Calculations on TiMoH (Cm, monoclinic) (-2.4% equibiaxial strain in (100)) with DFT (PBE) yield a lattice constant a of 4.915 Å, a lattice constant b of 3.071 Å, a lattice constant c of 4.466 Å, a density of 7.183 g/cm³, a mean distance to the nearest neighbour of 1.857 Å and a shortest distance from Ti to its first shell of neighbours of 1.891 Å. With DFT (PBEsol), we obtain for In₇P₅As₂ (R3m, rhombohedral) (+2.4% uniaxial strain parallel to [0001]) a lattice constant a of 4.177 Å, a lattice constant c of 73.74 Å, a density of 4.955 g/cm³, a mean distance to the nearest neighbour of 2.576 Å, a shortest distance from P to its first shell of neighbours of 2.566 Å and a longest distance from P to its first shell of neighbours of 2.579 Å. Calculations on Sn₂GeSi (Pmm2, orthorhombic) with DFT (PBEsol) yield a lattice constant a of 4.230 Å, a lattice constant b of 4.286 Å, a lattice constant c of 6.086 Å, a density of 5.090 g/cm³, a mean distance to the nearest neighbour of 2.551 Å and a shortest distance from Si to its first shell of neighbours of 2.484 Å. With DFT (PBEsol), we obtain for KTlBr₂ (P-3m1, trigonal) a lattice constant a of 4.521 Å, a lattice constant c of 7.939 Å, a density of 4.765 g/cm³ and a mean distance to the nearest neighbour of 3.271 Å. With DFT (PBEsol), we obtain for baddeleyite-type TiO₂ a lattice constant a of 4.784 Å, a lattice constant b of 4.866 Å, a lattice constant c of 5.004 Å, a density of 4.624 g/cm³, a mean distance to the nearest neighbour of 1.914 Å and a β of the conventional cell of 100.0 °. Experiment gives it a density of 4.72 g/cm³ (akaogiite). With DFT (PBEsol), we obtain for Sr2HfZrO6 (P4/mmm) (at 5 GPa) a lattice constant a of 5.766 Å, a lattice constant c of 4.077 Å, a density of 6.628 g/cm³, a mean distance to the nearest neighbour of 2.203 Å, a shortest distance from Hf to its first shell of neighbours of 2.029 Å and a longest distance from Hf to its first shell of neighbours of 2.038 Å. Calculations on Zr₄CdAlC₂ (P-6m2, hexagonal) with DFT (PBE) yield a lattice constant a of 3.328 Å, a lattice constant c of 14.99 Å, a density of 6.100 g/cm³ and a mean distance to the nearest neighbour of 2.507 Å. With DFT (PBEsol), we obtain for Na₂SnWO₆ (R-3, rhombohedral) (-1.5% equibiaxial strain in (0001)) a lattice constant a of 5.407 Å, a lattice constant c of 13.71 Å, a density of 6.380 g/cm³, a mean distance to the nearest neighbour of 2.002 Å, a shortest distance from Na to its first shell of neighbours of 2.297 Å and a longest distance from Na to its first shell of neighbours of 2.297 Å. Calculations on GeBi₃SbTe₇ (P3m1, trigonal) with r2SCAN+rVV10 yield a lattice constant a of 4.337 Å, a lattice constant c of 24.32 Å, a density of 7.186 g/cm³ and a mean distance to the nearest neighbour of 3.041 Å. With DFT (PBEsol), we obtain for WMo₂Si₆ (C222, orthorhombic) (+0.75% equibiaxial strain in (010)) a lattice constant a of 4.614 Å, a lattice constant b of 7.897 Å, a lattice constant c of 6.630 Å, a density of 7.482 g/cm³, a mean distance to the nearest neighbour of 2.567 Å and a shortest distance from W to its first shell of neighbours of 2.589 Å. With DFT (PBEsol), we obtain for Fe₂Pt₃Pd₃ (P4mm, tetragonal) (+2.4% equibiaxial strain in (001)) a lattice constant a of 3.932 Å, a lattice constant c of 7.444 Å, a density of 14.66 g/cm³, a mean distance to the nearest neighbour of 2.700 Å, a shortest distance from Pd to its first shell of neighbours of 2.695 Å and a longest distance from Pd to its first shell of neighbours of 2.780 Å. Calculations on VPtSSe3 (P3m1) with PBE+D3(BJ) yield a lattice constant a of 3.581 Å, a lattice constant c of 10.48 Å, a density of 7.351 g/cm³ and a mean distance to the nearest neighbour of 2.470 Å.